Task: estimate the r2SCAN+U result for orthorhombic CaFe<sub>3</sub>O<sub>5</sub> (calcium iron oxide) in Cmcm, no. 63.
Answer: rms displacement of O along the a axis at 298 K 0.073 Å, root mean square displacement (RMSD) of O along the crystallographic b axis at 298 K 0.076 Å and root mean square atomic displacement (O, ∥ c, 298 K) 0.075 Å